{"formula": "PrUN2", "sg": "R-3m", "xc": "r2SCAN meta-GGA", "formation energy [eV atom⁻¹]": -1.58}
{"formula": "Li4MgGe", "sg": "P6/mmm", "xc": "r2SCAN meta-GGA", "formation energy [eV atom⁻¹]": -0.27}
{"formula": "ZrFe4As2", "sg": "P42/mnm", "xc": "r2SCAN meta-GGA", "formation energy [eV atom⁻¹]": -0.35}
{"formula": "Pb2O3", "sg": "P21/c", "xc": "r2SCAN meta-GGA", "formation energy [eV atom⁻¹]": -1.09, "experiment": "formation enthalpy -491.7 kJ/mol (298 K)"}